Q: What does HSE06 hybrid DFT give for Cu2MgIn2S5 (I-42d)?
A: The calculated minimum direct band gap is 1.58 eV and the calculated fundamental gap including spin–orbit effects is 1.57 eV.

Q: What does r2SCANh give for TlBi3Si6O18 (P3) (spin-restricted)?
A: The calculated minimum direct band gap is 2.99 eV and the mass density is 5.64 g/cm^3.